First-principles data

Crystal, Symmetry, System, Method, D(E) averaged from about 0.4 eV below to about 0.4 eV above EF [states/eV per atom]
tetragonal Ba8LaYC10, P4, on the lattice of Ba8LaYO10, r²SCAN, 0.924
tetragonal Li, I4/mmm, -, HSE, 0.401